Computed values

Calculations on W self-diffusion along the coincidence interface of W(110) with Al-terminated α-Al2O3(0001) (matched at 11:4 surface cells, rotated by 7.1°, Al2O3 strained by 3% and -3.4%) with RPBE (remark: the same calculation in r2SCAN missed its lab check; an idealized interface; the cell's two interfaces act on each other across the thin layer) yield an energy barrier for tungsten-vacancy migration parallel to [-111] of 2.70 eV and an energy barrier for tungsten-vacancy migration parallel to [1-12] of 2.70 eV.